We ran harmonic transition-state theory on optB88-vdW//rev-vdW-DF2 on the reaction Al(CH$_{3}$)$_{2}$Cl* → Al(CH$_{3}$)Cl* + CH$_{3}$* on the Al/Ni termination of NiAl(110) precovered by acac at 2.4 per nm² (1.64 nm² cell, acac: acetylacetonate) (remark: the same calculation in rev-vdW-DF2 missed its lab check on clean surfaces' barriers; the saddle has no imaginary mode on a rigid slab; may be too fast, as any rise to the separated fragments isn't counted) and found that its log10 of the forward rate constant in s⁻¹ at 200 °C is 6.6, its log10 of the forward rate constant in s⁻¹ at 300 °C is 7.6, its log10 of the forward rate constant in s⁻¹ at 400 °C is 8.3 and its log10 γ (reaction probability per gas-phase collision with the surface, no blocking by the layer, 300 °C) is -0.5.